{"formula": "GaSn2Sb", "sg": "I-42d, no. 122", "case": "Pb(Ga), site fraction 1/8", "xc": "hybrid DFT (HSE06)", "remark": "doubtful: it includes the strain energy of another functional's geometry", "ΔE_sub [eV]": 0.90}
{"formula": "WSnS4", "sg": "P-3m1", "case": "P substituting for S (site 3 of 4), 1 in 24", "xc": "rVV10", "remark": "doubtful", "net magnetic moment of the simulation cell (spin only) [Bohr magnetons]": 0.360, "maximum local spin moment [Bohr magnetons]": 0.088}
{"formula": "MnSn", "sg": "P6/mmm, no. 191", "xc": "PBEsol+DMFT", "maximum dynamically screened moment of a d shell in the paramagnetic state [Bohr magnetons]": 2.551, "maximum instantaneous local moment of a d shell [Bohr magnetons]": 2.985}
{"formula": "ScNbO4", "sg": "C2/m, no. 12", "xc": "hybrid DFT (HSE06)", "closest atom–atom distance [Å]": 1.791}
{"formula": "Ba3FeTa2O9", "sg": "P-3m1, no. 164", "xc": "r2SCAN+rVV10", "remark": "doubtful: the run may have ended in a false, metastable or unconverged electronic or spin state", "density of states within about 0.4 eV of the Fermi energy [states/eV per atom]": 0.171, "spin polarisation in the vicinity of the Fermi level [%]": -99.94}
{"formula": "Cu4Cd2Si2Te3Se5", "sg": "Cm", "xc": "hybrid DFT (HSE06)", "calculated bandgap energy [eV]": 0.00}
{"formula": "CsFeGaF6", "sg": "P312", "xc": "DFT (r2SCAN)", "mean atomic volume [Å3/atom]": 18.0}
{"formula": "Ga4TeSe3", "sg": "Pmn21, no. 31", "case": "Br(Te), site fraction 1/4", "xc": "r2SCAN+D3(BJ)", "lattice constant a [Å]": 3.834, "cell parameter along the b axis [Å]": 16.35, "lattice parameter c [Å]": 6.639, "mean dopant-site bond length (CN = 3) [Å]": 2.648, "relative change in volume per atom [%]": -1.185}
{"formula": "Ta2Mn7FeCd2", "sg": "Pm", "xc": "DFT-PBEsol", "mass per unit volume [g/cm³]": 11.08, "average distance from each atom to its closest neighbor [Å]": 2.506, "lattice constant a [Å]": 4.784, "cell parameter along the b axis [Å]": 4.763, "lattice parameter c [Å]": 6.753, "cell angle beta (conventional cell) [degrees]": 90.90}
{"formula": "Ag3Zn2Al6", "sg": "R-3m, no. 166", "case": "Mg(Zn), site fraction 1/8", "xc": "r2SCAN+D3(BJ)-ATM", "density of states within about 0.4 eV of the Fermi energy [states/eV per atom]": 0.309}
{"formula": "Ir5Al", "sg": "Cmmm", "case": "Pt substituting for Ir (site 1 of 3), 1 in 30", "xc": "DFT (LDA)", "density of states within about 0.4 eV of the Fermi energy [states/eV per atom]": 0.872}
{"formula": "CrAl", "case": "thin (110)-oriented layer, ≈11 Å thick, Al → Zn substitution at the outermost Al sites", "xc": "DFT-PBEsol", "remark": "doubtful", "average distance from each atom to its closest neighbor [Å]": 2.417, "geometric thickness (center to center of the outermost atoms) [Å]": 9.778, "distance from a substituted site to the nearest host atom in the film [Å]": 2.538}